{"compound": "tetragonal Ti5TaIr2", "space_group": "P-4m2, tetragonal", "system": "substitutional ruthenium impurity at the iridium site (Ru_{Ir}), 1 out of 8", "method": "DFT (r2SCAN)", "electronic density of states near the Fermi level (within about 0.4 eV) [states/eV per atom]": 1.105}
{"compound": "tetragonal Sn2TeSe", "space_group": "P4/mmm, tetragonal", "method": "DFT-PBEsol", "cell volume per atom [Å³/atom]": 28.7}
{"compound": "Ti2MoAl3", "system": "(100) film, slab thickness of about 8 Å, indexed in the ordered cell, Al atoms nearest the surface replaced with Ge", "method": "vdW-DF-cx", "electronic density of states near the Fermi level (within about 0.2 eV) [states/eV per atom]": 0.670}
{"compound": "monoclinic CaAg2Cu9", "space_group": "C2/m, monoclinic", "system": "neutral silver monovacancy (V_{Ag}), calculated in a cell of 36 atoms", "method": "hybrid DFT (HSE06)", "electronic density of states near the Fermi level (within about 0.4 eV) [states/eV per atom]": 0.265}
{"compound": "hexagonal Y3FeAl3Si2", "space_group": "P-62m, hexagonal", "system": "substitutional nickel impurity at the silicon site (Ni_{Si}), 1 out of 6", "method": "r²SCAN+rVV10", "electronic density of states near the Fermi level (within about 0.4 eV) [states/eV per atom]": 0.558}
{"compound": "rhombohedral MgPbSe2", "space_group": "R3m, rhombohedral", "system": "(11-20) surface plane, d_slab = 12.0 Å", "method": "hybrid DFT (HSE06)", "calculated bandgap [eV]": 2.16}
{"compound": "triclinic ZrTi2V3C6", "space_group": "P-1, triclinic", "system": "neutral titanium monovacancy (v_{Ti}), 24-atom cell, chemical potentials of the pure elements", "method": "DFT (r2SCAN)", "formation energy E_f [eV]": 6.89}
{"compound": "SrGa3Al4", "space_group": "P4/mmm", "method": "hybrid DFT (HSE06)", "electronic density of states near the Fermi level (within about 0.4 eV) [states/eV per atom]": 0.224}